Simulation summary

[HSE06@PBE] AlIn2Se2S, sheet (remark: doubtful): E_vac − E_CBM = 3.72 eV
[DFT-PBEsol] Pt4SeS7, neutral antisite Se on the S sublattice (site 3 of 3) in a sheet, periodic cell with 36 atoms (remark: doubtful): E_vac − E_CBM = 4.76 eV
[hybrid DFT (HSE06)] MoSe2, 2D form: E_vac − E_CBM = 3.64 eV
[DFT-PBEsol] (110) tetragonal Pb2MgSeTe2 surface (I4mm), 9.4 Å thick: E_vac − E_CBM = 3.91 eV
[DFT (LDA)] (001) rock-salt NaF surface, 11.3 Å thick: E_vac − E_CBM = 1.18 eV
[DFT (LDA)] (110) tetragonal InAlN2 surface (I-42d), 9.9 Å thick: E_vac − E_CBM = 4.50 eV
[DFT (LDA)] (100) orthorhombic Cd2Zn3Se4Te surface (Imm2), 6.3 Å thick: E_vac − E_CBM = 4.17 eV
[HSE06@PBE] (010) orthorhombic MgZn2O3 surface (Imm2), 9.7 Å thick: E_vac − E_CBM = 4.17 eV
[DFT-PBEsol] (11-20) rhombohedral LiYNCl surface (R3m), 3.5 Å thick: E_vac − E_CBM = 1.63 eV
[DFT (r2SCAN)] (110) rock-salt RbBr surface, 7.4 Å thick: E_vac − E_CBM = 1.28 eV
[r²SCAN+D3(BJ)] AlAs, (110) thin film, around 14 angstroms thick, outermost arsenic swapped out for antimony: E_vac − E_CBM = 4.43 eV
[PBE0@PBE] (001) scheelite-type PbWO4 surface, 6.0 Å thick: E_vac − E_CBM = 2.57 eV